Computed values

PBEsol + Landauer transport predicts that the CsCl-type RuAl Σ3 (111)[1-10] symmetric tilt boundary with Mn replacing Al (1.62 solute atoms per nm²) (remark: the same calculation in r2SCAN missed its lab check on pure metals' clean boundaries; the solute hardly binds there; the solute's site lies off the boundary plane; what a magnetic solute adds depends strongly on the functional; may not be converged) has a change in specific resistance relative to the clean grain boundary of 0.060 fΩ m², a RA product of 1.56 fΩ m², a mean electron reflection probability of 68.4 % and a conductance per area from the Landauer formula of 0.4384 ×10¹⁵ S/m².
harmonic transition-state theory on RPBE//rev-vdW-DF2 predicts that the reaction CH3N(CH)CH2* → CH3N(C)CH2* + H* on Mo(110) has a log10(k1/s⁻¹), forward step, T = 200 °C of 8.4, a log10(k1/s⁻¹), forward step, T = 300 °C of 9.2, a log10(k1/s⁻¹), forward step, T = 400 °C of 9.8 and a log10 of the reverse rate coefficient in s⁻¹ per surface site at 300 °C, for unit coverages of the reacting species of 5.4.
r2SCAN+rVV10 predicts that (111)-oriented bixbyite-phase Y2O3 with HCl adsorbed on its previously bare surface at an areal density of 3.1 nm⁻² (1.94 nm² cell) (remark: a rebuilt layer, which a real surface needn't reach) has a vacuum level shift relative to the unmodified surface, referenced to the electrostatic potential deep in the slab of 0.21 eV.
r²SCAN predicts that H interstitial in amorphous Sn-Zn-O (Sn:Zn = 1:2) (charge -1, with H bonded to Zn at 1.60 Å, Zn at 1.70 Å, and 2.36 Å from the nearest O) (remark: a learned potential made the glass; this method's wavenumbers just missed their lab check) has a highest-frequency H vibrational mode (harmonic) of 1808 1/cm and a net Bader charge of H of -0.42 e.
r2SCAN+rVV10//rev-vdW-DF2 gives atomic iodine adsorbed as a layer on Al-terminated Ni2Al3(10-11) (1.21 nm² cell) (remark: not checked against measurements) an adsorbate formation energy averaged over the layer, 5.8 nm⁻², with the chemical potential set by I2(g) of -2.04 eV, an adsorbate formation energy averaged over the layer, 6.6 nm⁻², with the chemical potential set by I2(g) of -1.91 eV and an adsorbate formation energy averaged over the layer, 7.4 nm⁻², with the chemical potential set by I2(g) of -1.83 eV.
PBEsol predicts that Sr2HfO4 [P42/ncm] has a static dielectric constant κ (at 0 K) of 20.7.
RPBE//r2SCAN+rVV10 predicts that the reaction Zr* + F* + HI(g) → ZrI* + HF(g) at a top Zr atom (originally bonded to already come out onto the surface, 6.4 Å from its site, and has 6 F) on fluorinated (-111)-oriented slab of monoclinic ZrO2 with 18.0 × 10¹⁴ fluorine atoms per cm² (in a rebuilt form of the surface, 1.33 nm² cell) (remark: not checked against measurements; the surface has many rebuilt forms, and lower ones may exist; the surface is metastable, as it has a lower form) has a ΔE_uptake of the ligand of 0.50 eV.
r2SCAN ΔSCF on HSE06 geometries gives an O atom (bonded to 1 H at 1.00 Å, 1 Zn at 2.11 Å and 2 In at 2.17 to 2.21 Å; bonded to the added H; 7.3 Å into the amorphous In3GaZn2O8 from the interface) at an O vacancy with added 2 H (charge +2; 6.0 Å into the amorphous In3GaZn2O8 from the interface) in a stack of bilayer of a-Al2O3 on top of a-In3GaZn2O8 (remark: atoms' shifts narrowly missed their lab check; one small model of the interface; includes a wider rearrangement of the stack; the passivant doesn't stay bonded at the defect) a ΔBE(O 1s) vs. the interior mean of defect-free amorphous In3GaZn2O8 of 1.73 eV.
r2SCAN+rVV10//rev-vdW-DF2 predicts that the elementary step Mo(NH2)(OH)* → Mo(NH2)* + OH* on the Mo/N termination of β-Mo2N(001) (remark: this method puts whole depositions too far uphill; the program warned about an electronic state) has a surface reaction energy ΔE, each adsorbate in its own cell of 1.05 eV.
r²SCAN predicts that wurtzite GaN co-doped with Li (12.5% of cation sites) and Ta (12.5% of cation sites) (stress-free, one quasi-random Ga36Li6Ta6N48 cell, single domain) (remark: not checked against measurements; functionals disagree widely) has a piezoelectric tensor component e33 of -0.43 C/m².
HSE06-D3(BJ) on r2SCAN+rVV10 geometries gives a 5-layer stack of InSe in AbbA BccB AbbA BccB AbbA stacking (sites lettered from the bottom, anions in capitals) (remark: not checked against measurements) a ΔV (top vacuum − bottom vacuum) of 0.0 mV and a P_2D (out of plane, positive upward) of 0.000 pC/m.
r2SCAN+rVV10 gives the band of the Si-O stretch of OH bonded to Hf and Si (mixed with the motion of the slab's own bonds; one mode per cell) at the reacting site before the step O-H* + (O)2HfCl2* → (O)3HfCl* + HCl (earlier: HfCl4 binds at O-H and loses Cl as HCl, then the grafted group loses Cl as HCl to another O-H) on OH-terminated amorphous SiO2 (4.1 OH nm⁻²) (1.5 nm² cell) (remark: one small patch, and a learned potential made the glass) a ⟨d⟩ of the stretching bonds of 1.682 Å, a Cartesian harmonic force constant k coupling the two atoms along their bond of 17.6 eV/Å² and a band composition (share of the assigned motion) of 67 %.
LAK on r2SCAN geometries gives an O atom (neighbours Ga at 1.79 Å (which has 3 O), Ga at 1.84 Å (4 O), Ga at 2.01 Å (5 O); 2.57 Å from the defect) at an O vacancy (charge +1; the missing O was bonded to 2 Ga and 1 Zn; nearest metals Ga at 1.9 Å, Zn at 1.9 Å, Ga at 1.9 Å, Ga at 3.1 Å and Ga at 3.3 Å) in a-InGaZnO (In:Ga:Zn = 1:2:1) (remark: a learned potential made the glass; the structure isn't a minimum in HSE06; this form is never the stable one in HSE06) a s-orbital spin population in the atom's PAW sphere of 0.004 electrons and an α minus β p-electron population in the atom's PAW sphere of 0.066 electrons.
ωB97X-D3(BJ) gives the gas-phase silylation Al(CH3CH(CH3)O)(CH3)2 + SiH4 → Al(CH3CH(CH3)O)(SiH3)(CH3) + CH4 a new Al–Si bond length in the first product of 2.44 Å, a BO_Mayer(Al–Si) of the new bond in product 1 of 0.92, a net atomic charge of Al in the first product by Hirshfeld partitioning of 0.52 e, a distance between the newly bonded H and C atoms in the second product of 1.10 Å and a MBO of the newly formed H–C bond in product 2 of 1.00.
HSE06 on r2SCAN geometries predicts that the recoil ejection of SiCl3 from the surface of hydrogen-terminated silicon (111) surface (one H per topmost atom) after uptake of 5.2 HCl per square nanometer (kick along the outward normal to the group SiCl3 as a whole, which has 1 Si-Si bond to the surface and whose Si lies 1.72 Å below the highest atom, 1.15 nm² cell at 0 K) (remark: the same calculation in r2SCAN missed its lab check on differences between elements' cohesive energies) has an energy cost of removing a neutral SiCl3 group with both fragment and surface held rigid of 3.05 eV.
r2SCAN + T-matrix and Boltzmann transport predicts that a substitutional H dopant in C [Fd-3m] (neutral, 1 unpaired electron, H relaxed off the site, 1e20 defects/cm³) (remark: this method missed its lab check; leaves out scattering by the defect's spin or reorientation) has a phononic thermal conductivity kph at 200 K of 1370 W m-1 K-1, a phononic thermal conductivity kph at 400 K of 547 W m-1 K-1 and a phononic thermal conductivity kph at 600 K of 441 W m-1 K-1.